In-Ga-Zn oxide (amorphous, 2:1:3 metal atomic ratio), O atom (bonded to 4 In; 3.23 Å from the defect) at an O vacancy (charge +2; the missing O was bonded to 3 In and 1 Ga; nearest metals In at 2.2 Å, In at 2.3 Å, In at 2.5 Å, Ga at 2.6 Å and Ga at 3.1 Å) by r²SCAN (remark: such values missed their lab check; a learned potential made the glass; the sign means little, as η is near 1) => quadrupole coupling C_Q of ¹⁷O 3.00 MHz, field-gradient asymmetry η 0.91
isolated (11-20)-oriented La2O3 film with 8 cation layers, taken from the hexagonal P-3m1 structure, indexed in a 3.9 × 3.9 × 6.1 Å basis, double-sided H2O adsorption, 2 per side per 41 Å² cell by r2SCAN+rVV10 (remark: not checked against measurements; sensitive to the arrangement of H; the k-mesh can miss a band edge) => electron affinity (from the bulk band edge, mean of both faces) 0.69 eV
cyclo[CH(SiI2)CHCHCHCH](ads) → Cp(ads) + SiI2(ads) on NiSi(010) with Ni/Si termination (b < a < c setting) by rev-vdW-DF2 (remark: this method missed its lab check; a bond is so stretched that an adsorbate may be little more than its pieces; the barrier may be far too high, as the path may not begin at the reactant's lowest pose) => activation barrier from the adsorbed reactant 1.06 eV
Hf(NH2)F2* → Hf(NH)F2* + H* on Hf/N-terminated HfN(100) by RPBE//rev-vdW-DF2 (remark: the barrier may be too low, as DFT didn't follow the whole path) => activation barrier from the adsorbed reactant 0.85 eV
In-Ga-Zn oxide (amorphous, 2:3:1 metal atomic ratio), O atom (bonded to 2 Ga and 1 Zn; 2.57 Å from the defect) at an O vacancy holding one H (charge +1; as H on metal; the missing O was bonded to 1 In and 2 Ga; nearest metals Ga at 1.6 Å, In at 2.5 Å, Ga at 2.8 Å, Ga at 2.8 Å and In at 3.2 Å) by r²SCAN (remark: such values missed their lab check; a learned potential made the glass; includes a lasting rearrangement of the glass) => quadrupole coupling C_Q of ¹⁷O 6.03 MHz, field-gradient asymmetry η 0.29
aluminum arsenide in F-43m, cubic, [11-2] shear on (111) at fixed hydrostatic p = 8 GPa, other σij relaxed, σ and ε taken with respect to the unsheared state at p by r²SCAN => distance between the Al-As neighbours that the load stretches most (at 38.5% shear strain) 2.436 Å, distance between the Al-As neighbours that the load stretches most (at 42% shear strain) 2.442 Å
Ge dangling bond back-bonded to three Ge atoms near the GeO2/Ge(001) interface, 1.5 Å into the Ge from interface 2, total charge -1, reaction: Ge-H → bare Ge + H in a nearby bond by r2SCAN + transition-state theory with a kT/h prefactor (remark: one path at one site in one model; the bonds that change differ from those named; the products have a lower arrangement; not checked against measurements) => log10 of the zero-point-corrected reverse rate per second (at 125 °C) 10.3, log10 of the zero-point-corrected reverse rate per second (at 400 °C) 11.6
the reaction Al(CH3)2Cl* + CuCl* → Al(CH3)2Cl2* + Cu* on Al/Cu-terminated θ-CuAl2(101) by r2SCAN+rVV10//rev-vdW-DF2 (remark: this method puts whole depositions too far uphill) => reaction energy (each species adsorbed separately) 0.34 eV